## Ru(0001) surface covered by disordered RuO2 with 3.8 OH/nm² (Ru native-oxide model), reaction [C4H9O3P]H* + Ru(EtCp)2 → [C4H9O3P]Ru(EtCp)* + EtCpH (Ru(EtCp)2 = bis(ethylcyclopentadienyl)ruthenium) at a full inhibitor layer of butylphosphonic acid (bound by BuPO3H2 + OH* → PC4H10O3* + H2O; 3.8 per nm²), less one molecule per cell,, lateral cell area 1.57 nm², under 10 Pa of gas
transition-state theory on optB88-vdW//r²SCAN+rVV10 results
remark: not checked against measurements; from a constrained structure, not a true saddle; its electronic state is in doubt; one patch of a glass that a learned potential made; the reference layer relaxed to a lower form; with estimated vibrations
common logarithm of the net per-site reaction rate in s⁻¹ at 150 °C, competition from other reactions ignored: -12.4
common logarithm of the net per-site reaction rate in s⁻¹ at 250 °C, competition from other reactions ignored: -10.1
common logarithm of the net per-site reaction rate in s⁻¹ at 350 °C, competition from other reactions ignored: -8.6

## methylated amorphous SiO2 with 2.8 Si-CH3/nm² and 1.4 OH/nm² (model of SiOCH), reaction O-H* + Si(nBu)(OH)3 → O-Si(nBu)(OH)2* + H2O (Si(nBu)(OH)3 = butyltrihydroxysilane), lateral cell area 1.45 nm², under 10 Pa of gas
transition-state theory on optB88-vdW//r²SCAN+rVV10 results
remark: r2SCAN+rVV10 missed its lab check on sticking probabilities; one patch of a glass that a learned potential made; the slab may have a lower form
log10 of the rate constant from the adsorbed state in s⁻¹ at 250 °C: -2.1

## β-Si3N4(0001) with 6.0 OH and 6.0 NH per nm², carrying the product of O-H* + MoCp2H2 → O-MoH(C5H5)2* + H2, reaction MoH(C5H5)2* + H2 → MoH2(C5H5)2* + H* (with that H on an atom that held the fragment, and then MoC10H12 leaves to the gas), lateral cell area 1.50 nm², under 10 Pa of gas
transition-state theory on ωB97M-V//r²SCAN+rVV10 results
remark: not checked against measurements; an upper limit; the slab has a lower form
common logarithm of the net per-site reaction rate in s⁻¹ at 150 °C, competition from other reactions ignored: -15.0
common logarithm of the net per-site reaction rate in s⁻¹ at 250 °C, competition from other reactions ignored: -11.6
common logarithm of the net per-site reaction rate in s⁻¹ at 350 °C, competition from other reactions ignored: -9.2
common logarithm of the net per-site reaction rate in s⁻¹ at 450 °C, competition from other reactions ignored: -7.5

## O-precovered Mo(110) (θ = 0.5 ML, threefold hollows, 2×1 structure), reaction MoF6 → MoF5* + F*, 1.12 nm² of surface per supercell
r²SCAN+rVV10 results
remark: not checked against measurements
ΔE_rxn (separated reactants → adsorbed products): -2.63 eV

## non-crystalline HfO2 with 6.7 surface OH groups per square nanometer, reaction O-H* + HfCl4 → O-HfCl3* + HCl at a full inhibitor layer of pinacolborane (bound by HBpin + H* → BC6H12O2* + H2; 3.3 per nm²), less one molecule per cell,, lateral cell area 1.19 nm², under 10 Pa of gas
transition-state theory on rev-vdW-DF2//r²SCAN+rVV10 results
remark: not checked against measurements; from a constrained structure, not a true saddle; one patch of a glass that a learned potential made; the rate leaves out the wait in a deeper state, so may be far too fast; the top may be a constrained point on the way into the layer; with estimated vibrations
common logarithm of the net per-site reaction rate in s⁻¹ at 150 °C, competition from other reactions ignored: 2.2
common logarithm of the net per-site reaction rate in s⁻¹ at 250 °C, competition from other reactions ignored: 1.7
common logarithm of the net per-site reaction rate in s⁻¹ at 350 °C, competition from other reactions ignored: 1.5

## amorphous Ta2O5 at an OH density of 4.7 nm⁻², with the O-Ru(C5H5)* product of RuCp2 + O-H* → O-Ru(C5H5)* + CpH, reaction Ru(C5H5)* + H2 → RuH(C5H5)* + H* (with that H on an atom that held the fragment), lateral cell area 1.27 nm², under 10 Pa of gas
transition-state theory on rev-vdW-DF2//r²SCAN+rVV10 results
remark: not checked against measurements; one patch of a glass that a learned potential made; the slab has a lower form
log k_b (base 10, backward reaction, s⁻¹) at 250 °C: 6.5

## clean copper (111) surface, reaction Ru(tmm)(CO)3 → Ru(tmm)(CO)2* + CO* (Ru(tmm)(CO)3 = tricarbonyl(trimethylenemethane)ruthenium) at a full inhibitor layer of octylphosphonic acid (bound by OctPO3H2 → PC8H18O3* + ½ H2; 5.4 per nm²), less one molecule per cell,, lateral cell area 1.48 nm², under 10 Pa of gas
transition-state theory on r²SCAN+rVV10 results
remark: not checked against measurements; a structure isn't fully relaxed; a surface atom is drawn up, over an unknown barrier; from a constrained structure, not a true saddle; the final products' energy is unknown; the inhibitors move aside, over an unknown barrier; the reference layer relaxed to a lower form; with estimated vibrations
common logarithm of the net per-site reaction rate in s⁻¹ at 150 °C, competition from other reactions ignored: -44.1
common logarithm of the net per-site reaction rate in s⁻¹ at 250 °C, competition from other reactions ignored: -35.9
common logarithm of the net per-site reaction rate in s⁻¹ at 350 °C, competition from other reactions ignored: -30.3

## hydroxylated monoclinic ZrO2(-111), with 4.5 bridging OH per nm², carrying the product of O-H* + Mo(NtBu)2(NMe2)2 → O-Mo(NtBu)2(NMe2)* + HNMe2, reaction Mo(NtBu)2(NMe2)* + H2 → MoH(NtBu)(NHtBu)(NMe2)*, lateral cell area 1.33 nm², under 10 Pa of gas
transition-state theory on r²SCAN+rVV10 results
remark: not checked against measurements; the product can fall back, so it assumes a further step that takes 1 s; with estimated vibrations
common logarithm of the net per-site reaction rate in s⁻¹ at 150 °C, competition from other reactions ignored: -17.4
common logarithm of the net per-site reaction rate in s⁻¹ at 250 °C, competition from other reactions ignored: -14.3
common logarithm of the net per-site reaction rate in s⁻¹ at 350 °C, competition from other reactions ignored: -13.8
common logarithm of the net per-site reaction rate in s⁻¹ at 450 °C, competition from other reactions ignored: -13.6

## clean TiN(100) surface, reaction [C6H6N]* + Ru(acac)2(CO)2 → [C6H6N]Ru(acac)2(CO)* + CO (Ru(acac)2(CO)2 = bis(acetylacetonato)dicarbonylruthenium) at a full inhibitor layer of aniline (bound by aniline → C6H6N* + ½ H2; 4.5 per nm²), lateral cell area 1.78 nm², under 10 Pa of gas
transition-state theory on r²SCAN+rVV10 results
remark: not checked against measurements; from a constrained structure, not a true saddle; with estimated vibrations
log10 of the first-order pre-exponential factor for reaction of the adsorbed species in s⁻¹ at 250 °C: 9.7
log10 of the rate constant from the adsorbed state in s⁻¹ at 250 °C: -47.0

## clean tungsten (110) surface, reaction [C5H14NSi]* + Si(OH)(OtBu)3 → OH* + [C5H14NSi]Si(OtBu)3* (Si(OH)(OtBu)3 = tris(tert-butoxy)(hydroxy)silane) at a full inhibitor layer of (dimethylamino)trimethylsilane (bound by SiMe3(NMe2) → SiC5H14N* + ½ H2; 2.0 per nm²), 1.48 nm² of surface per supercell
optB88-vdW//r²SCAN+rVV10 results
remark: not checked against measurements; from a constrained structure, not a true saddle
apparent activation energy relative to the separated reactants: 3.45 eV
ΔE‡ (from the adsorbed state): 4.57 eV

## amorphous Al2O3 with 7.2 OH per nm², reaction O-H* + MoCl5 → O-MoCl4* + HCl at a full inhibitor layer of octylphosphonic acid (bound by OctPO3H2 → OctPO3H2*; 4.5 per nm²), less one molecule per cell,, 1.11 nm² cell, gas at 10 Pa
transition-state theory on rev-vdW-DF2//r²SCAN+rVV10 results
remark: not checked against measurements; from a constrained structure, not a true saddle; one patch of a glass that a learned potential made; the reference layer relaxed to a lower form; the slab has a lower form; the true top may be higher; with estimated vibrations
log10 of the rate constant from the adsorbed state in s⁻¹ at 400 °C: -0.1

## clean rhodium (111) surface, reaction [C4H9S]* + MoCl5 → Cl* + [C4H9S]MoCl4 at a full inhibitor layer of butanethiol (bound by BuSH → C4H9S* + ½ H2; 7.0 per nm²), less one molecule per cell,, 0.99 nm² of surface per supercell
rev-vdW-DF2//r²SCAN+rVV10 results
remark: not checked against measurements; a higher saddle may lie on the way; a lower path may exist; from a constrained structure, not a true saddle; its electronic state is in doubt; r2SCAN+rVV10's magnetism here may be an artefact; the adsorbed precursor is ionized, so this holds only at about one per cell; the reference layer relaxed to a lower form; the true top may be higher
ΔE‡ (from the adsorbed state): 3.85 eV